Cu2AsBr (#156) / r2SCAN meta-GGA / N(E) within ~0.2 eV of EF: 0.296 states/eV per atom / mean Fermi velocity ⟨vF⟩: 5.803 10⁵ m/s